gas-phase reaction NbCl5 + NH3 → NbCl4(NH2) + HCl by ωB97M-V//PBE0-D3(BJ) (remark: not checked against measurements; the barrier from the reactants' complex may be much higher) -> activation enthalpy at 298 K (one step, from separated reactants) 29.1 kJ/mol, Gibbs energy of activation at 298 K and 1 bar (one step, from separated reactants) 72 kJ/mol, Gibbs energy of activation at 500 K and 1 bar (one step, from separated reactants) 102 kJ/mol, Gibbs energy of activation at 700 K and 1 bar (one step, from separated reactants) 131 kJ/mol